Calculated properties

Crystal  Symmetry  Case  Theory  Remark  Result
AlN  -  Sn-for-Al substitution, charge 0, spin 1/2, about Cs symmetry, nucleus: N with 3 Al at 1.89 to 1.91 Å and 1 Sn at 2.10 Å, 2.1 Å from the atom with the most spin  PBEsol on HSE06 geometries  this charge is never the stable one  ¹⁴N Fermi contact hyperfine constant 17.8 MHz; dipolar hyperfine coupling T of ¹⁴N (A∥ = A_iso + 2T) 0.96 MHz; e²Qq/h (¹⁴N) 1.44 MHz; site spin magnetisation (Voronoi-cell integration) 0.022 electrons
GaN  -  Sc-for-Ga substitution paired with the N vacancy, charge -1, spin 1, about Cs symmetry, nucleus: N with 4 Ga at 1.94 to 1.99 Å, 4.33 Å from the atom with the most spin, mean of 2 alike  r2SCAN on HSE06 geometries  the ground state is unsure; in a test radical the isotropic part was over 25% off the all-electron value  ¹⁴N Fermi contact hyperfine constant 8.21 MHz; dipolar hyperfine coupling T of ¹⁴N (A∥ = A_iso + 2T) 0.91 MHz
BN  F-43m  B antisite on the N site, charge +1, spin 1/2, about Cs symmetry, nucleus: N with 4 B at 1.54 to 1.59 Å, 2.39 Å from the atom with the most spin  DD-PBE0 on HSE06 geometries  the ground state is unsure  ¹⁴N Fermi contact hyperfine constant 8.20 MHz; dipolar hyperfine coupling T of ¹⁴N (A∥ = A_iso + 2T) 3.09 MHz; e²Qq/h (¹⁴N) 0.73 MHz; site spin magnetisation (Voronoi-cell integration) 0.046 electrons
InP  -  N-for-P substitution paired with the In vacancy, charge -2, spin 1/2, about Cs symmetry, nucleus: N with 3 In at 2.11 to 2.12 Å, part of the defect, 4.65 Å from the atom with the most spin  r2SCAN on HSE06 geometries  in a test radical the isotropic part was over 25% off the all-electron value  ¹⁴N Fermi contact hyperfine constant 0.62 MHz; dipolar hyperfine coupling T of ¹⁴N (A∥ = A_iso + 2T) 0.47 MHz
wurtzite ZnO  P63mc  N on O's site next to interstitial Li, charge +1, spin 1/2, about Cs symmetry, nucleus: N with 4 Zn at 1.96 to 2.18 Å, part of the defect and with the most spin  DD-PBE0 on HSE06 geometries  -  ¹⁴N Fermi contact hyperfine constant 21.0 MHz; dipolar hyperfine coupling T of ¹⁴N (A∥ = A_iso + 2T) 33.1 MHz; e²Qq/h (¹⁴N) 5.70 MHz; site spin magnetisation (Voronoi-cell integration) 0.728 electrons
β-Ga2O3  -  N-for-O substitution paired with a Sn-for-Ga substitution, charge +1, spin 1/2, on the Ga site with 6 O at a mean 2.00 Å and the O site with 3 Ga at a mean 1.87 Å, about Cs symmetry, nucleus: N with 2 Ga at 1.89 Å and 1 Sn at 2.05 Å, part of the defect and with the most spin  PBEsol on HSE06 geometries  -  ¹⁴N Fermi contact hyperfine constant 25.3 MHz; dipolar hyperfine coupling T of ¹⁴N (A∥ = A_iso + 2T) 36.5 MHz; e²Qq/h (¹⁴N) 3.27 MHz; site spin magnetisation (Voronoi-cell integration) 0.777 electrons
GaAs  -  Ga antisite on the As site paired with a N-for-As substitution, charge -1, spin 1/2, about C1 symmetry, nucleus: N with 4 Ga at 2.03 to 2.07 Å, part of the defect, 3.96 Å from the atom with the most spin  HSE06  -  ¹⁴N Fermi contact hyperfine constant -1.11 MHz; dipolar hyperfine coupling T of ¹⁴N (A∥ = A_iso + 2T) -0.15 MHz; e²Qq/h (¹⁴N) -0.58 MHz; EFG asymmetry parameter η 0.34; site spin magnetisation (Voronoi-cell integration) -0.002 electrons; atomic p spin population ρp (PAW sphere) -0.001 electrons
beta-Si3N4  -  Ag in an interstitial position, charge -2, spin 1/2, about Cs symmetry, nucleus: N with 3 Si at 1.73 to 1.77 Å, 3.38 Å from the atom with the most spin, mean of 2 alike  PBEsol on HSE06 geometries  this charge is never the stable one  ¹⁴N Fermi contact hyperfine constant 6.65 MHz; dipolar hyperfine coupling T of ¹⁴N (A∥ = A_iso + 2T) 1.06 MHz; e²Qq/h (¹⁴N) -2.13 MHz; site spin magnetisation (Voronoi-cell integration) 0.025 electrons
monoclinic ZrO2  -  N-for-O substitution paired with a Ta-for-Zr substitution, charge -1, spin 1/2, on the O site with 4 Zr at a mean 2.21 Å, about C1 symmetry, nucleus: N with 1 Ta at 2.11 Å and 3 Zr at 2.12 to 2.19 Å, part of the defect, 2.11 Å from the atom with the most spin  r2SCAN on HSE06 geometries  in a test radical the isotropic part was over 25% off the all-electron value  ¹⁴N Fermi contact hyperfine constant -2.64 MHz; dipolar hyperfine coupling T of ¹⁴N (A∥ = A_iso + 2T) 1.14 MHz